Rb2PdO2 in Cmc21, on the lattice of K2PdO2; LDA; calculated direct gap E_g,dir 1.252 eV
HfS2 (hafnium(IV) sulfide) in I4/m; r2SCAN; calculated direct gap E_g,dir 1.659 eV
ordered Ga0.8Al0.2Sb in Imm2; r2SCAN0; calculated direct gap E_g,dir 1.768 eV [expt.: Ga0.8Al0.2Sb (alloy, F-43m): band gap = 0.94 eV (300 K, cast ingot, p-type 8.6e17 to 2.8e18 cm-3, optical)]
AgSnGaF6 in P3; r2SCAN+rVV10; calculated direct gap E_g,dir 4.310 eV
CaCdSn2O6 in Imm2, on the lattice of CaMgSn2O6; HSE06; calculated direct gap E_g,dir 3.670 eV
ZnSbO2I in P21/m; r2SCAN0; calculated direct gap E_g,dir 4.226 eV
Sr2HfSe4 in Pbam, on the lattice of Sr2HfS4; HSE06; calculated direct gap E_g,dir 1.552 eV
CdAl2Te2Se2 in C2; HSE12; calculated direct gap E_g,dir 2.703 eV
RbNaCa2AsSb in P4mm; LDA; calculated direct gap E_g,dir 0.815 eV
Ca2Cu2PAs in P-6m2; HSE06; calculated direct gap E_g,dir 1.406 eV
Ce2N2S in P-3m1; HSE06; calculated direct gap E_g,dir 2.143 eV
KAgZn3O4 in Cm, +1.6% biaxial strain in the (010) plane; PBEsol; calculated direct gap E_g,dir 0.258 eV
YAgSn2S4 in P2/m, -1% uniaxial strain along [001]; HSE06; calculated direct gap E_g,dir 1.302 eV
Al2Ga4As3Sb3 in P3m1; HSE06; calculated direct gap E_g,dir 0.537 eV
Rb2AgZrOF5 in I4mm; r2SCAN+D3(BJ)-ATM; calculated direct gap E_g,dir 3.712 eV
Rb2KTlCl4 in P2/m; LDA; calculated direct gap E_g,dir 3.795 eV